| formula | symmetry | case | theory | remark | result |
|---|---|---|---|---|---|
| L12 ScAl3 | Pm-3m | dilute Mo solute | r²SCAN | it replaces Sc; with a chemical potential of -1.92 eV for the replaced atom | ΔH_sol (elemental solute reference) -0.34 eV |
| AgAlSiSe4 | I-4, tetragonal | Si_Al | DD-RSH-CAM | - | (+/-) charge transition level above the VBM 2.47 eV; (+/-) charge transition level below the CBM 0.99 eV |
| antifluorite Ca2Ge | - | Na_Ca, growth conditions most conducive to defect formation | r2SCAN with HSE06 band edges | further charges may be stable | formation energy at the VBM for charge state 0 0.89 eV; formation energy at the VBM for charge state -1 1.26 eV |
| HfZrO4 | Pc, monoclinic | O_i–O_i, ordered alloy structure | HSE06 | the host may rearrange around O_i–O_i(+4); O_i–O_i(+4) may not be converged; the host may rearrange around O_i(+2) | binding energy of the complex for Fermi level at the host's own trapped hole's level (positive if bound) 0.20 eV |
| HfO2 | Pca21 | F on O's site next to a vacancy of Hf | HSE06 | the host may rearrange around F_O–v_Hf(0); F_O–v_Hf can rearrange into a lower defect | total magnetization for charge state q = 0 1 μB |
| NiCu7 | Fm-3m | Cu and Ni on each other's sites, charge: 0 | r²SCAN | - | defect formation energy E_form of a closely spaced antisite pair 0.05 eV |
| beta-Nb2C | P-31m | (0001) surface, ending in C over 3 Nb and, on the other side, ending in 3 Nb over 2 C | r²SCAN | - | mean surface energy γ 3.28 J m⁻²; average isotropic surface stress (positive = tensile) 1.6 N/m |
| ScTaO4 | Pnc2, orthorhombic | Cl_O, crystallographic site 4c, frac. coords. [0.19, 0.21, 0.29] | r2SCAN with HSE06 band edges | further charges may be stable | PL FWHM (300 K, hole capture, initial charge 0) 0.64 eV |
| Hf4CoP(1 0 0) slab | P4/mcc, tetragonal | terminated by half a plane of P, with Hf beneath | r²SCAN | - | workfunction 3.9 eV |
| BaAg2S2 | P-3m1 | (10-12) surface, ending in S over Ag, from the bulk band edges | HSE06 | - | VBM depth below vacuum 5.1 eV |
| MgCd2Te3 | Cc, monoclinic | F_Te, 4a site at x = 0.38, y = 0.42, z = 0.13, growth conditions giving the lowest defect formation energy | r2SCAN+rVV10 with HSE06 band edges | - | formation energy with the Fermi level at midgap 1.64 eV |
| Ag2B2SeS3(0 0 1) slab | C2, monoclinic | Ag-terminated, with Se beneath, from the bulk band edges | r²SCAN | - | VBM depth below vacuum 5.0 eV |